Simulation summary

With HSE06, we obtain for PuLiCs$_{2}$F$_{6}$ in Fm-3m, No. 225 a computed bandgap of 4.07 eV.

With HSE06, we obtain for FeTl$_{2}$F$_{5}$ in P4/mmm, No. 123 a computed minimum direct band gap of 4.13 eV and a computed band gap with SOC of 4.08 eV.